First-principles data

| Formula | Space group | System | Theory | Remark | Result |
|---|---|---|---|---|---|
| ordered SnAs1.5P0.5 | Imm2, No. 44 | temperature: 900, bands: hse06, carriers: holes, doping: 19 | AMSET without the carriers' screening of phonons (r²SCAN's bands fitted to HSE06's, with spin-orbit coupling) | - | inverse hole lifetime due to polar phonons in the impurity-free crystal at 900 K 35.3 per ps; AMSET-predicted Seebeck coefficient α at nh = 10¹⁹ cm⁻³ and T = 900 K 478 μV K⁻¹ |
| Na4Li2GeSbS2 | I4/mmm | - | r²SCAN, for the best-conducting or the mean polarisation | - | threshold energy for interband transitions to give ε″ = 1 (most conductive or averaged polarisation) 0.40 eV; energy of the first plasmon for the polarisation of highest conductivity or averaged over polarisations 3.04 eV |
| LiCa2SbO | P4/mmm, No. 123 | - | HSE06 with spin-orbit coupling where it matters, at 300 K | - | valence-band DOS effective mass md* from HSE06 0.27 mₑ; electron density-of-states effective mass (HSE06) 0.23 mₑ |
| CuTi2O5 | C2/c | - | r²SCAN+U | without scattering by spins | lattice thermal conductivity along the a axis at 300 K from the Boltzmann transport equation with r2SCAN+U 5.07 W m⁻¹ K⁻¹; r2SCAN+U phonon thermal conductivity in the b direction at 300 K from the Boltzmann transport equation 4.85 W m⁻¹ K⁻¹; lattice thermal conductivity along the c axis at 300 K (BTE, r2SCAN+U) 6.71 W m⁻¹ K⁻¹; largest principal value of the r2SCAN+U BTE lattice thermal conductivity tensor at 300 K 6.72 W m⁻¹ K⁻¹; r2SCAN+U BTE mean phonon thermal conductivity at 300 K neglecting phonon-isotope scattering 5.46 W m⁻¹ K⁻¹ |
| NaCu3TiSe4 | P-43m, No. 215 | temperature: 900, bands: hse06, carriers: electrons, doping: 19 | AMSET without the carriers' screening of phonons (r²SCAN's bands fitted to HSE06's, with spin-orbit coupling) | - | n-type carrier mobility at 900 K computed with AMSET 3 cm²/Vs; second-best-axis μn at 900 K computed with AMSET 3 cm²/Vs; fraction of electron scattering due to polar phonons in the pure crystal at 900 K 79 %; intrinsic electron–polar-phonon scattering rate at 900 K 170.2 per ps; μe (n = 10¹⁹ cm⁻³, 900 K, AMSET) 2 cm²/Vs; AMSET n-type conductivity at 900 K for n = 10¹⁹ cm⁻³ 4 S/cm |
| Ca2N | R-3m | spin-orbit: if heavy | phonons alone in r²SCAN, at 300 K | - | phonon-limited electrical resistivity at 300 K (r2SCAN, including any spin-orbit correction) 9.75 μΩ cm; electron λ_mfp (300 K, r2SCAN, any SOC correction applied) 34.4 nm |
| BaCa2PN | P63/mmc | - | DFT-r2SCAN | - | theoretical minimum vertical gap between the valence and conduction bands 1.42 eV |
| Si2Se3 | C2, No. 5 | carriers: holes, per-atom: 0.1 | DFT-r2SCAN | - | r2SCAN Tc for p-type doping of 0.1 holes per atom 0.7 K; r2SCAN-based critical temperature for superconductivity in anisotropic theory under p-type doping of 0.1 holes per atom 0.8 K; EPC constant λ at a p-type doping level of 0.1 holes/atom (r2SCAN) 0.44; logarithmic average frequency of the Eliashberg function α²F(ω) from r2SCAN with 0.1 doped holes per atom 13.0 meV |